{"compound": "W (110), bare", "system": "reaction [C6H13S]* + MoCl5 → Cl* + [C6H13S]MoCl4 at a full inhibitor layer of hexanethiol (bound by HexSH → C6H13S* + ½ H2; 6.1 per nm²), in-plane cell area 1.48 nm², pressure of the gas 10 Pa", "method": "transition-state theory on rev-vdW-DF2//r2SCAN+rVV10", "remark": "not checked against measurements; each molecule is taken to wait as the bound ion; from a constrained structure, not a true saddle; the adsorbed precursor is ionized, so this holds only at about one per cell; the top may be a constrained point on the way into the layer; with estimated vibrations", "log10 of the rate constant of the reaction from the adsorbed state in s⁻¹ (400 °C)": -19.5}